Calculated properties

Compound & Symmetry & System & Theory & Calculated band gap [eV] \\
\hline
InGa$_3$Al$_2$P$_2$As$_4$ & P1 & - & DFT-r2SCAN & 1.45 \\
K2GeAs2 & Ibam & +1% biaxial strain in the (001) plane & HSE06@PBE & 1.52 \\